Compound & Symmetry & Case & Functional & Result \\
\hline
monoclinic YGa4InN6 & Cm & - & GFN1-xTB (tight binding) & lowest optical phonon at the zone centre (negative if imaginary) 46.63 cm⁻¹ \\
3R-MoSSe & R3m & +1% uniaxial strain along [11-20] & SevenNet-l3i5+D3(BJ) (machine-learned potential) & lowest optical phonon at the zone centre (negative if imaginary) 171.5 cm⁻¹ \\
orthorhombic Al4P3As & Pmm2 & - & DFT-LDA & lowest optical phonon at the zone centre (negative if imaginary) 96.93 cm⁻¹; mean electronic relative permittivity 8.605; long-wavelength refractive index (mean over directions) 2.933 \\
monoclinic TiC3O8 & C2 & - & SevenNet-l3i5+D3(BJ) (machine-learned potential) & lowest optical phonon at the zone centre (negative if imaginary) 128.8 cm⁻¹ \\
L10 GaMn & P4/mmm & at p = 9 GPa & DFT (PBE) & lowest optical phonon at the zone centre (negative if imaginary) 206.0 cm⁻¹ \\
rhombohedral CuFe & R-3m & - & EAM (force field) & lowest optical phonon at the zone centre (negative if imaginary) 94.87 cm⁻¹ \\
SrRuO3 & I4/mcm & - & DFT (PBE) & lowest optical phonon at the zone centre (negative if imaginary) -111.0 cm⁻¹ \\
hexagonal CSiO4 & P-6m2 & - & MACE-MPA-0 (machine-learned potential) & lowest optical phonon at the zone centre (negative if imaginary) -292.2 cm⁻¹ \\